Calculated properties

rutile SnO2, Al atom occupying a Sn lattice site (Al_Sn), charge +1, spin 1, about C1 symmetry, nucleus: Sn with 6 O at 2.06 to 2.09 Å, 3.68 Å from the atom with the most spin | PBEsol on HSE06 geometries (remark: not a gapped ground state in this method; the isotropic part lacks core polarization) | isotropic ¹¹⁹Sn hyperfine coupling constant A_iso 26.6 MHz | axial component b of the tin-119 hyperfine tensor (A∥ = A_iso + 2b) -0.20 MHz